TaMo2B3O12 (I41/amd) by r2SCAN+U → computed band gap 2.46 eV
InO(NO3) (I-4, #82) by TASK → computed band gap 3.99 eV